Computed values

| crystal | space group | method | result |
|---|---|---|---|
| monoclinic Al2Te5 | C2/m, monoclinic | r2SCAN+rVV10 | 46 component of the elastic stiffness tensor in Voigt notation -1.8 GPa |
| ZnS | P3m1 | r2SCAN meta-GGA | 11 component of the elastic stiffness tensor in Voigt notation 130 GPa; 12 component of the elastic stiffness tensor in Voigt notation 60.1 GPa; 13 component of the elastic stiffness tensor in Voigt notation 45.1 GPa; 33 component of the elastic stiffness tensor in Voigt notation 147 GPa; 44 component of the elastic stiffness tensor in Voigt notation 30.8 GPa; 14 component of the elastic stiffness tensor in Voigt notation 0.0 GPa |